Simulation summary

Compound & Case & Theory & Remark & Result \\
\hline
amorphous SiO2 with 4.1 OH/nm² & reaction O-H* + MoCp2H2 → O-MoH2(C5H5)* + CpH (MoCp2H2 = bis(cyclopentadienyl)dihydridomolybdenum), slab cell with a surface area of 1.45 nm² & r²SCAN+rVV10 & not checked against measurements; one patch of a glass that a learned potential made; the reference surface relaxed to a lower form; the slab has a lower form & ΔE, separated reactants → adsorbed products -0.47 eV; ΔEr for non-interacting reactants going to non-interacting products 1.22 eV; reaction energy for desorption of the gaseous product 1.69 eV \\
an isolated pair of neutral K and Zr atoms & lowest electronic state found & scalar-relativistic r²SCAN & - & E(HOMO) at a distance of 2 Å -3.01 eV; E(HOMO) at a distance of 2.2 Å -3.00 eV; E(HOMO) at a distance of 2.4 Å -2.98 eV; E(HOMO) at a distance of 2.6 Å -2.96 eV; E(HOMO) at a distance of 2.8 Å -2.87 eV \\
Si4O5N2 film on the Si(001) substrate & Si atom (bonded to 1 H at 1.60 Å and 3 Si at 2.36 to 2.43 Å; bonded to the added H; 2.1 Å into the Si from the interface) at interstitial H (charge +1; 1.0 Å into the Si from the interface) in a stack & HSE06 & one small model of the interface & q_IAO(Si) in the ground state 0.10 e \\
amorphous indium gallium oxide with an atomic In:Ga ratio of 1:1 & O atom (neighbours Ga at 2.10 Å (which has 4 O), In at 2.13 Å (6 O), In at 2.28 Å (5 O), In at 2.29 Å (7 O); 3.08 Å from the defect) at an O vacancy (charge +1; the missing O was bonded to 1 In and 2 Ga; nearest metals Ga at 1.7 Å, Ga at 1.7 Å, In at 2.6 Å, In at 3.6 Å and In at 3.9 Å) & r2SCAN & not checked against measurements; a learned potential made the glass; this form is never the stable one in HSE06 & ¹⁷O isotropic hyperfine coupling constant -40.6 MHz; smallest-magnitude principal value of the ¹⁷O hyperfine tensor -30.3 MHz; intermediate-magnitude principal component of the oxygen-17 hyperfine interaction -30.4 MHz; ¹⁷O HFC tensor principal value of greatest magnitude -60.9 MHz \\